Calculated properties

r2SCAN+rVV10 run on Ru (10-10), bare, reaction MoO2Cl2 → MoO2Cl* + Cl* at a full inhibitor layer of aniline (bound by aniline → C6H6N* + ½ H2; 3.3 per nm²), 0.92 nm² cell (remark: not checked against measurements; an unconfirmed saddle; r2SCAN+rVV10's magnetism here may be an artefact; the inhibitors move aside, over an unknown barrier) finished: apparent barrier (transition state vs. separated reactants) = -0.24 eV, activation energy from the adsorbed state = 0.88 eV
r2SCAN+rVV10 run on W (110), bare, reaction [C4H9S]* + Mo(C6H6)2 → [C4H9S]Mo(C6H6)* + C6H6 at a full inhibitor layer of butanethiol (bound by BuSH → C4H9S* + ½ H2; 6.1 per nm²), 1.48 nm² cell (remark: not checked against measurements; a structure isn't fully relaxed; from a constrained structure, not a true saddle) finished: apparent barrier (transition state vs. separated reactants) = 8.64 eV
rev-vdW-DF2//r2SCAN+rVV10 run on a-HfO2 with an OH site density of 6.7 sites/nm², reaction O-[C3H9Si]* + ZnEt2 → O-ZnEt* + [C3H9Si]Et (ZnEt2 = diethylzinc) at a full inhibitor layer of (dimethylamino)trimethylsilane (bound by SiMe3(NMe2) + H* → SiC3H9* + C2H7N; 2.5 per nm²), 1.19 nm² cell (remark: not checked against measurements; one patch of a glass that a learned potential made) finished: apparent barrier (transition state vs. separated reactants) = 1.86 eV, activation energy from the adsorbed state = 2.32 eV, energy change of reaction from isolated reactants to adsorbed products = -0.53 eV, reaction energy from the separated reactants to the separated products = 0.12 eV
r2SCAN+rVV10 run on pristine (100) surface of TiN, reaction AlH3(NMe3) → AlH3* + NMe3* (AlH3(NMe3) = trihydrido(trimethylamine)aluminium) at a full inhibitor layer of butanethiol (bound by BuSH → C4H9S* + ½ H2; 5.6 per nm²), 1.78 nm² cell (remark: not checked against measurements; from a constrained structure, not a true saddle; the inhibitors move aside, over an unknown barrier; the reference layer relaxed to a lower form) finished: apparent barrier (transition state vs. separated reactants) = 4.24 eV, activation energy from the adsorbed state = 4.51 eV, shift of the transition-state energy by the inhibitor, inhibited less uninhibited surface, each at its best site = 5.73 eV
rev-vdW-DF2//r2SCAN+rVV10 run on SiOCH model surface of methylated a-SiO2 (2.8 Si-CH3/nm², 1.4 OH/nm²), reaction O-H* + Mn(iPr-amd)2 → O-Mn(iPr-amd)* + HiPr-amd (Mn(iPr-amd)2 = bis(N,N'-diisopropylacetamidinato)manganese) at a full inhibitor layer of (dimethylamino)trimethylsilane (bound by SiMe3(NMe2) + H* → SiC3H9* + C2H7N; 0.7 per nm²), 1.45 nm² cell (remark: not checked against measurements; from a constrained structure, not a true saddle; one patch of a glass that a learned potential made; the slab may have a lower form) finished: apparent barrier (transition state vs. separated reactants) = -0.52 eV, activation energy from the adsorbed state = 0.39 eV
r2SCAN+rVV10 run on Cu (100), bare, reaction [C6H6N]* + MoCl5 → Cl* + [C6H6N]MoCl4* at a full inhibitor layer of aniline (bound by aniline → C6H6N* + ½ H2; 3.9 per nm²), 1.01 nm² cell (remark: not checked against measurements; the top may be a constrained point on the way into the layer) finished: apparent barrier (transition state vs. separated reactants) = -0.05 eV